First-principles data

[PBEsol at r²SCAN's lattice] quartz (O2Si) in P3221, F(i)–B(Si) center, charge -1, C1 symmetry, local vibrational mode: the highest of 4, mainly a stretch of O-B (remark: its lab check passed, but had no case like this): harmonic wavenumber = 1358 cm-1
[rev-vdW-DF2] Si(001)-(2×1) slab with the remaining surface sites passivated by hydrogen, band of the scissor of SiH2 bonded to two Si (one mode per cell) at the reacting site after the step Si2H6(g) → Si2H5* + H* (at the two atoms of one dimer (bare Si and bare Si)), in-plane cell area of 2.4 nm² (remark: the product may have lower forms): harmonic wavenumber = 884 cm-1